Crystal  System  Theory  Remark  Result
a free-standing (001) film of 4 cation layers cut from polar orthorhombic (Pca21) HfO2  polar axis c, with 1 × (F⁻ added on the positive face and O replaced by F on the negative face) per 26 Å² cell  HSE06 on r2SCAN+rVV10 geometries  this method missed its lab check; the k-mesh can miss a band edge  bulk-referenced IP on the positive side of the polarization 7.67 eV; ionisation energy from the bulk band edge (polarisation's negative face) 8.76 eV
a free-standing (100) film of 6 cation layers cut from antipolar orthorhombic (Pbca) ZrO2  indexed on a 10.1 × 5.3 × 5.1 Å cell, with 1 × (O replaced by 2 F) on each face per 27 Å² cell  one-shot HSE06 on r2SCAN+rVV10 orbitals and geometries  not checked against measurements; the k-mesh can miss a band edge  ionisation energy I (mean of top and bottom faces) 9.74 eV; E_vac − E_CBM averaged over both faces 4.11 eV; computed energy gap (counting any surface states) 5.63 eV
a free-standing (101) film of 10 cation layers cut from tetragonal (P42/nmc) Hf0.5Zr0.5O2  indexed on a 3.6 × 3.6 × 5.2 Å cell, Hf and Zr in alternate planes, bare  r2SCAN+rVV10  not checked against measurements; the k-mesh can miss a band edge  ionisation energy I (mean of top and bottom faces) 7.13 eV; E_vac − E_CBM averaged over both faces 2.77 eV; computed energy gap (counting any surface states) 4.36 eV